Computed values

## YRu2Hg3 in P6/mmm, No. 191
rev-vdW-DF2 results
calculated band gap: 0.00 eV